DFT results

Al6Ag2NiMo (space group Amm2)
functional: vdW-DF-cx
electronic density of states near the Fermi level (within about 0.2 eV): 0.333 states/eV per atom

Co2IrNb (space group Amm2)
functional: MACE-MPA-0 (machine-learned potential)
cell volume per atom: 13 Å³ per atom

SnSc3O2 (space group P6_3/mmc), sheared by +1.5% between the [0001] and [1-100] axes
functional: HSE06
theoretical E_gap: 0.0 eV

Mo7Mn (space group P4/mmm), +1.6% biaxial strain parallel to (100)
functional: PBEsol
cell volume per atom: 15 Å³ per atom

FeAg2SiS4 (space group Pc), moments aligned ↑↑↓↓
functional: AM05
electronic density of states near the Fermi level (within about 0.4 eV): 0.347 states/eV per atom
highest spin moment of any atom: 3.227 μ_B
energy relative to the FM-initialized state: -8.954 meV per Fe atom

Fe3CoMnNi (space group P4mm), +1.6% biaxial strain in the (001) plane
functional: PBEsol
magnetization M: 1.8 Bohr magnetons per atom

YIn3B4O12 (space group R32), at 16 GPa
functional: r2SCAN
remark: doubtful
orientationally averaged effective hole mass (harmonic average): 2.290 mₑ

Mn2CoMg (space group F-43m)
functional: MVS
remark: not the ground state
electronic density of states near the Fermi level (within about 0.2 eV): 0.953 states/eV per atom
⟨vF⟩: 2.536 10⁵ m/s
degree of spin polarisation around EF: -66.68 %
highest spin moment of any atom: 3.581 μ_B

ordered CdSe0.625S0.125Te0.25 (space group F222)
functional: r2SCAN
cell volume per atom: 24 Å³ per atom

Bi2S3 (space group P2_1/m), at the lattice parameters of Bi2Se3
functional: PBEsol0
theoretical minimum direct energy gap: 2.530 eV
median optical transition energy E_med: 4.723 eV
experiment: Bi2S3 (Pnma): smallest direct gap 1.7 eV (electrodeposited film)

Ni12Pt3Fe (space group P4/mmm)
functional: MACE-MPA-0 (machine-learned potential)
ΔEf: -0.1 eV per atom

AlPt2Sc2 (space group Immm), at the lattice parameters of Sc2Co2Al
functional: HSE06
electronic density of states near the Fermi level (within about 0.2 eV): 0.489 states/eV per atom

SnGaFe4Os2 (space group Amm2), +2.4% biaxial strain parallel to (010)
functional: rVV10
magnetization M: 1.2 Bohr magnetons per atom

TaP (space group Fm-3m)
functional: HSE06
ΔEf: -0.5 eV per atom

CaCoNiPb2 (space group P42/mmc)
functional: PBEsol
R at 589 nm: 49.95 %
refractive index at 589 nm: 2.920
imaginary part of the refractive index at 589 nm: 2.823
refractive index at 193 nm: 1.028
imaginary part of the refractive index at 193 nm: 2.174

Mg4Pb3S6Se (space group R3m)
functional: LDA
ΔEf: -1.0 eV per atom